Crystal; Space group; System; Theory; Result
Ru7TiO16(011) surface; Immm, no. 71; terminated by O over RuO2, O, Ru, O, RuO2, O, Ru and O and, on the other side, terminated by Ru over O and TiO2; r2SCAN; "mean E_surf 1.68 J/m2; average tensile surface stress (τ_11 + τ_22)/2 0.4 N/m"
CoMnLaGe2(103) surface; I-4m2, no. 119; terminated by half a layer of Mn over Ge and, on the other side, terminated by half a layer of Mn over Co; r2SCAN; "mean E_surf 1.24 J/m2; average tensile surface stress (τ_11 + τ_22)/2 1.1 N/m"
VGaMgO4(001) surface; Imma, no. 74; terminated by 2 O over 2 Mg and, on the other side, terminated by Ga over V2O4; r2SCAN+U; "mean E_surf 1.58 J/m2; empty surface state depth below E_C 0.33 eV; average tensile surface stress (τ_11 + τ_22)/2 0.6 N/m"
NbZr5C5(20-1) surface; C2/m, no. 12; terminated by Zr over NbC3 and, on the other side, terminated by Zr3C2 over Zr; r2SCAN; "mean E_surf 1.81 J/m2; average tensile surface stress (τ_11 + τ_22)/2 3.3 N/m"
Cu2La(0001) surface; P6/mmm, no. 191; terminated by 2 Cu over La and, on the other side, terminated by La over 2 Cu; r2SCAN; "mean E_surf 1.14 J/m2; average tensile surface stress (τ_11 + τ_22)/2 0.4 N/m"
Al2Ca4Si2O11(31-1) surface; C2, no. 5; terminated by half a layer of O over 2 O and, on the other side, terminated by half a layer of O over CaO2; r2SCAN; "mean E_surf 1.18 J/m2; average tensile surface stress (τ_11 + τ_22)/2 1.9 N/m"
β-FeTiH(001) surface; Pmma, no. 51; terminated by 2 H over Ti and, on the other side, terminated by Ti over Fe; r2SCAN; "mean E_surf 1.61 J/m2; average tensile surface stress (τ_11 + τ_22)/2 3.1 N/m"
pentatitanium trisilicide (Ti5Si3); I4/mcm, no. 140; (110)-oriented surface, terminated by 2 Ti over Ti2Si2 and, on the other side, terminated by Si over Ti4Si2; r2SCAN; "mean E_surf 2.25 J/m2; average tensile surface stress (τ_11 + τ_22)/2 1.3 N/m"
Cu5Sc5O13; P1; (211) surface, ending in O over O and 2 O and, on the other side, ending in O over 3 O; r2SCAN; "mean E_surf 0.90 J/m2; average tensile surface stress (τ_11 + τ_22)/2 1.6 N/m"
AuAg5Y6(001) surface; Cmmm, no. 65; terminated by Ag2Au over 3 Y and, on the other side, terminated by 3 Y over 3 Ag; r2SCAN; "mean E_surf 1.33 J/m2; average tensile surface stress (τ_11 + τ_22)/2 0.6 N/m"
Sn2Sc6C(100) surface; Fm-3m, no. 225; terminated by Sc4C over Sc2Sn2 and, on the other side, terminated by Sc2Sn2 over Sc4C; r2SCAN; "mean E_surf 1.21 J/m2; average tensile surface stress (τ_11 + τ_22)/2 1.8 N/m"
Cu3Sr2O4Cl2(103) surface; I4/mmm, no. 139; terminated by Cu over O2Cl and, on the other side, terminated by O2Cl over Sr; r2SCAN; "mean E_surf 0.70 J/m2; average tensile surface stress (τ_11 + τ_22)/2 0.3 N/m"
Al3Zr2(010) surface; Fdd2, no. 43; terminated by Al over Zr and, on the other side, terminated by Zr over Al; r2SCAN; "mean E_surf 2.10 J/m2; average tensile surface stress (τ_11 + τ_22)/2 1.5 N/m"
B2 CdGd(100) surface; -; terminated by Gd over Cd and, on the other side, terminated by Cd over Gd; r2SCAN; "mean E_surf 1.13 J/m2; average tensile surface stress (τ_11 + τ_22)/2 1.1 N/m"
Co5NiS8(111) surface; F-43m, no. 216; terminated by Co over Ni and, on the other side, terminated by Co over 3 S; r2SCAN; "mean E_surf 1.15 J/m2; average tensile surface stress (τ_11 + τ_22)/2 -0.2 N/m"
Ga4As3P(210) surface; P-43m, no. 215; terminated by half a layer of As over 2 Ga; r2SCAN; "mean E_surf 1.05 J/m2; empty surface state depth below E_C 0.28 eV; average tensile surface stress (τ_11 + τ_22)/2 1.7 N/m"
CoTaSi(100) surface; Pnma, no. 62; terminated by Ta over Ta and, on the other side, terminated by Co over Si; r2SCAN; "mean E_surf 3.30 J/m2; average tensile surface stress (τ_11 + τ_22)/2 3.2 N/m"
B2 YAu; Pm-3m; (111) surface, ending in Au over Y and, on the other side, ending in Y over Au; r2SCAN; "mean E_surf 1.17 J/m2; average tensile surface stress (τ_11 + τ_22)/2 1.6 N/m"
GaCo2Y6(101) surface; Immm, no. 71; terminated by Ga over YCo and, on the other side, terminated by YCo over 2 Y; r2SCAN; "mean E_surf 1.23 J/m2; average tensile surface stress (τ_11 + τ_22)/2 0.8 N/m"
RhPrGe3(001) surface; I4mm, no. 107; terminated by Pr over Ge and, on the other side, terminated by Rh over 2 Ge; r2SCAN; "mean E_surf 1.43 J/m2; average tensile surface stress (τ_11 + τ_22)/2 0.4 N/m"
Zr4SbAsP2(10-10) surface; P-6m2, no. 187; terminated by Sb (out of Zr2Sb) over 2 Zr (out of Zr2As) and 2 P and, on the other side, terminated by As (out of Zr2As) over 2 Zr (out of Zr2Sb) and 2 P; r2SCAN; "mean E_surf 1.31 J/m2; average tensile surface stress (τ_11 + τ_22)/2 1.3 N/m"
Ca5As3; P63/mcm; (10-10) surface, ending in CaAs over Ca and, on the other side, ending in Ca over Ca and As; r2SCAN+rVV10; "mean E_surf 0.94 J/m2; average tensile surface stress (τ_11 + τ_22)/2 0.8 N/m"
Ti3Ge(101) surface; I-4, no. 82; terminated by Ti over Ti and Ge and, on the other side, terminated by Ti over Ge; r2SCAN; "mean E_surf 1.89 J/m2; average tensile surface stress (τ_11 + τ_22)/2 0.7 N/m"
Cr2Yb2C3(20-1) surface; C2/m, no. 12; terminated by Yb over C and, on the other side, terminated by C over Cr; r2SCAN; "mean E_surf 1.70 J/m2; average tensile surface stress (τ_11 + τ_22)/2 -0.6 N/m"